ωB97M-V//ωB97X-D3(BJ) gives gaseous TeH(vinyl) (name: hydrido(vinyl)tellurium) (remark: the ion is at best metastable) an RMS orbital radius of the additional electron in the relaxed negative ion of 2.3 Å. ωB97M-V//ωB97X-D3(BJ) predicts that gaseous SnMe3(OSiH3) (name: trimethyl(siloxo)tin) (remark: the ion is at best metastable) has an RMS orbital radius of the additional electron in the relaxed negative ion of 2.2 Å. ωB97M-V//ωB97X-D3(BJ) gives gaseous Ru(CO)(PMe3) (name: carbonyl(trimethylphosphine)ruthenium) an RMS orbital radius of the additional electron in the relaxed negative ion of 2.1 Å. ωB97M-V//ωB97X-D3(BJ) predicts that gaseous BCl2(OSiH3) (name: dichloro(siloxy)borane) (remark: the ion is at best metastable) has an RMS orbital radius of the additional electron in the relaxed negative ion of 1.9 Å. ωB97M-V//ωB97X-D3(BJ) gives gaseous InMe(vinyl) (name: methyl(vinyl)indium) an RMS orbital radius of the additional electron in the relaxed negative ion of 2.2 Å. ωB97M-V//ωB97X-D3(BJ) predicts that gaseous InMe(SiH3) (name: methyl(silyl)indium) has an RMS orbital radius of the additional electron in the relaxed negative ion of 2.3 Å. ωB97M-V//ωB97X-D3(BJ) predicts that gaseous CFClBrI (name: bromochlorofluoroiodomethane) has an RMS orbital radius of the additional electron in the relaxed negative ion of 2.2 Å. ωB97M-V//ωB97X-D3(BJ) gives gaseous SiF(NH2)2 (name: diamidofluorosilicon) an RMS orbital radius of the additional electron in the relaxed negative ion of 1.8 Å.